Simulation summary

r2SCAN run on SrZnO2 (space group R-3m), P substituting for O, 1 in 14 finished: cell spin magnetic moment = 1 Bohr magnetons, largest local magnetic moment (spin contribution) = 0.350 Bohr magnetons
MVS run on tetragonal perovskite SnTiO3 (space group P4mm, No. 99), aluminum incorporated on the tin sublattice (Al_Sn), with 25% aluminum finished: cell spin magnetic moment = 1.001 Bohr magnetons, largest local magnetic moment (spin contribution) = 0.277 Bohr magnetons
BLYP run on LaScBi2O6 (space group R3, No. 146), nitrogen incorporated on the oxygen sublattice (N_O) (site 2 of 2), 1-in-24 replacement finished: cell spin magnetic moment = 1 Bohr magnetons, largest local magnetic moment (spin contribution) = 0.633 Bohr magnetons
SCAN+rVV10 run on Cd5HgSSe5 (space group R3, No. 146), antimony incorporated on the selenium sublattice (Sb_Se) (site 2 of 3), 1-in-20 replacement finished: cell spin magnetic moment = 1 Bohr magnetons, largest local magnetic moment (spin contribution) = 0.217 Bohr magnetons
SCAN+rVV10 run on W2MoVTe8 (space group P3m1, No. 156), antimony incorporated on the tellurium sublattice (Sb_Te) (site 3 of 8), 1-in-24 replacement finished: cell spin magnetic moment = 4 Bohr magnetons, largest local magnetic moment (spin contribution) = 1.446 Bohr magnetons
r2SCAN run on Mg2CdS2Se (space group Cmc2_1, No. 36), gold incorporated on the magnesium sublattice (Au_Mg), 1-in-12 replacement finished: cell spin magnetic moment = 1 Bohr magnetons, largest local magnetic moment (spin contribution) = 0.252 Bohr magnetons
HSEsol run on CrMnO4 (space group Cmcm, No. 63), iron incorporated on the chromium sublattice (Fe_Cr), 1-in-6 replacement (remark: not the ground state) finished: cell spin magnetic moment = 32 Bohr magnetons, largest local magnetic moment (spin contribution) = 4.183 Bohr magnetons
r2SCAN run on gamma-Mg2SiO4, hydrogen incorporated on the oxygen sublattice (H_O), 1-in-32 replacement finished: cell spin magnetic moment = 1 Bohr magnetons, largest local magnetic moment (spin contribution) = 0.046 Bohr magnetons
r2SCAN run on Cs2ZnPo2 (space group C2/c, No. 15), barium incorporated on the cesium sublattice (Ba_Cs), 1-in-12 replacement (remark: doubtful: the moment doesn't fit the electron count, so bands are partly filled on this k-mesh) finished: cell spin magnetic moment = 0.778 Bohr magnetons, largest local magnetic moment (spin contribution) = 0.194 Bohr magnetons
r2SCAN+rVV10 run on Mo3VTe8 (space group P-6m2), neutral V-on-Te antisite (site 1 of 4), 36-atom cell finished: cell spin magnetic moment = 4 Bohr magnetons, largest local magnetic moment (spin contribution) = 1.504 Bohr magnetons
r2SCAN run on Mg2GeO4 (space group Fd-3m), Cu substituting for Ge, 1 in 8 finished: cell spin magnetic moment = 3 Bohr magnetons, largest local magnetic moment (spin contribution) = 1.104 Bohr magnetons
LDA run on InGaN2 (space group Amm2), neutral Ga vacancy (site 2 of 2), 32-atom cell finished: cell spin magnetic moment = 2.974 Bohr magnetons, largest local magnetic moment (spin contribution) = 0.753 Bohr magnetons
r2SCAN+rVV10 run on RbMnI3 (space group P-1), Br substituting for I (4-fold site), 1 in 18 finished: cell spin magnetic moment = 0.000 Bohr magnetons, largest local magnetic moment (spin contribution) = 4.483 Bohr magnetons
r2SCAN+rVV10 run on In3Ga2N5 (space group R3m), neutral N interstitial, 30-atom cell (remark: doubtful: the moment doesn't fit the electron count, so bands are partly filled on this k-mesh) finished: cell spin magnetic moment = 1.125 Bohr magnetons, largest local magnetic moment (spin contribution) = 0.337 Bohr magnetons
PBEsol+SOC run on chalcopyrite AgAlTe2, titanium incorporated on the aluminum sublattice (Ti_Al), with 25% titanium finished: cell spin magnetic moment = 1.003 Bohr magnetons, largest local magnetic moment (spin contribution) = 0.858 Bohr magnetons, maximum absolute local orbital moment = 0.029 Bohr magnetons
AK13 run on Al2Ti2GeO9 (space group C2/m, No. 12), neutral lithium in an interstitial position (Li_i), periodic cell with 56 atoms finished: cell spin magnetic moment = 1 Bohr magnetons, largest local magnetic moment (spin contribution) = 0.456 Bohr magnetons
PBEsol run on NiCu2 (space group P-3m1), neutral Cu-on-Ni antisite, 27-atom cell (remark: doubtful) finished: cell spin magnetic moment = 0.989 Bohr magnetons
HSE06 run on NaAu3TiTe4 (space group P-43m), neutral Ti vacancy, 36-atom cell (remark: doubtful) finished: cell spin magnetic moment = 2 Bohr magnetons
vdW-DF-cx run on K3Ta2NbO9 (space group Cmmm, No. 65), neutral fluorine in an interstitial position (F_i), periodic cell with 30 atoms finished: cell spin magnetic moment = 1 Bohr magnetons, largest local magnetic moment (spin contribution) = 0.558 Bohr magnetons
rVV10 run on OsClBr3 (space group Cc, No. 9), neutral osmium-site vacancy (V_Os), periodic cell with 30 atoms finished: cell spin magnetic moment = 11.93 Bohr magnetons, largest local magnetic moment (spin contribution) = 1.480 Bohr magnetons
r2SCAN run on MgO (space group Fm-3m), Se substituting for Mg, 1 in 27 finished: cell spin magnetic moment = 2 Bohr magnetons, largest local magnetic moment (spin contribution) = 0.690 Bohr magnetons
PBEsol run on K2TlAsCl6 (space group R3, No. 146), strontium incorporated on the potassium sublattice (Sr_K) (site 1 of 2), 1-in-6 replacement finished: cell spin magnetic moment = 1 Bohr magnetons, largest local magnetic moment (spin contribution) = 0.290 Bohr magnetons
r2SCAN run on CaGe2O5 (space group P-1), Ir substituting for Ge (site 3 of 3), 1 in 8 finished: cell spin magnetic moment = 1 Bohr magnetons, largest local magnetic moment (spin contribution) = 0.439 Bohr magnetons
r2SCAN run on Rb2SnAs2 (space group Ibam, No. 72), tellurium incorporated on the arsenic sublattice (Te_As), 1-in-12 replacement finished: cell spin magnetic moment = 1 Bohr magnetons, largest local magnetic moment (spin contribution) = 0.135 Bohr magnetons